First-principles data

Na2ZnBr4 in Cmmm was studied in r2SCAN (remark: doubtful), where its harmonic mean of the directional hole effective masses equals 1.215 m0. Within r2SCAN+D3(BJ), C26H18Se2 in P-1 (remark: doubtful: the cell isn't fully relaxed) is found to have a harmonic mean of the directional hole effective masses of 3.913 m0.